Simulation summary

HSE06 on r2SCAN geometries gives an O atom (bonded to 3 In; to 4 In without the defect; 2.52 Å from the defect) at an O vacancy (charge 0; the missing O was bonded to 2 In, 1 Ga and 1 Zn; nearest metals Zn at 1.5 Å, Ga at 1.7 Å, In at 2.2 Å, In at 2.7 Å and In at 3.2 Å) in amorphous mixed oxide of indium, gallium and zinc in the atomic proportions 3:2:1 (remark: such values missed their lab check; a learned potential made the glass) a quadrupole coupling C_Q of ¹⁷O of 4.40 MHz.
HSE06 on r2SCAN geometries gives an O atom (bonded to 2 Ga and 1 Zn; 2.99 Å from the defect) at an O vacancy holding one H (charge +1; as H on metal; the missing O was bonded to 1 In and 2 Ga; nearest metals Ga at 1.8 Å, Ga at 2.2 Å, In at 3.3 Å, In at 3.4 Å and Ga at 3.5 Å) in amorphous mixed oxide of indium, gallium and zinc in the atomic proportions 1:2:1 (remark: such values missed their lab check; a learned potential made the glass) a quadrupole coupling C_Q of ¹⁷O of 4.14 MHz.
LAK on r2SCAN geometries predicts that an O atom (bonded to 1 In and 2 Ga; 2.47 Å from the defect) at an O vacancy (charge +2; the missing O was bonded to 2 In and 2 Ga; nearest metals Ga at 2.3 Å, In at 2.4 Å, Ga at 2.4 Å, In at 2.4 Å and Ga at 3.3 Å) in amorphous In-Ga-O with In:Ga = 1:2 (remark: such values missed their lab check; a learned potential made the glass) has a quadrupole coupling C_Q of ¹⁷O of 4.93 MHz.
LAK on r2SCAN geometries predicts that an O atom (bonded to 1 In and 3 Zn; 3.02 Å from the defect) at an O vacancy with one H 3.4 Å away (charge -1; as H on metal; the missing O was bonded to 3 In and 1 Zn; the metals nearest to the vacant site are In at 1.7 Å, Zn at 2.0 Å, Zn at 2.2 Å, Zn at 2.7 Å and Zn at 3.0 Å) in amorphous In-Zn-O with In:Zn = 1:3 (remark: such values missed their lab check; a learned potential made the glass; it may ionize in a larger cell; metals trap two of the electrons, and in HSE06 such forms are almost never as stable as charge +1) has a quadrupole coupling C_Q of ¹⁷O of -2.21 MHz.